First-principles data

[r2SCAN+rVV10] H-containing amorphous SiBCN (8 at.% H, simulated as Si28B24N54C8H10), one triplet O2 molecule, one cell's bottleneck, ring composition 7 Si, 4 B, 11 N, center 1.86 Å from the nearest unperturbed host atom, shortest guest–host distance 2.14 Å (O–H) (remark: not checked against measurements; the glass is a bond-switching model; the search can miss sites where the gas takes an electron or reacts; for the intact gas, which may also react with the glass; counted from a lower form of the glass): barrier to diffusion (highest point of the easiest path through the glass, relative to the lowest site) = 1.09 eV
[rev-vdW-DF2 on r2SCAN+rVV10 geometries] hydrogenated amorphous silicon carbonitride (SiCN:H) with 21% H (modelled as Si46N32C26H28), one Ne atom (remark: not checked against measurements; the glass is a bond-switching model; in some cells the top is approximate, as no saddle converged, or counted from a lower form of the glass): barrier to diffusion (highest point of the easiest path through the glass, relative to the lowest site, median over 5 cells) = 1.24 eV